First-principles data

r2SCAN+rVV10 run on a free-standing (101) film of 8 cation layers cut from monoclinic (P21/c) ZrO2, bare (remark: not checked against measurements) finished: surface excess stress parallel to the cell edge of length 5.23 Å (positive values indicate tension) = 1.69 N/m, in-plane surface stress normal to the 5.23 Å lattice vector (positive = tensile) = -0.25 N/m, absolute in-plane shear surface stress parallel to the 5.23 Å cell edge = 0.03 N/m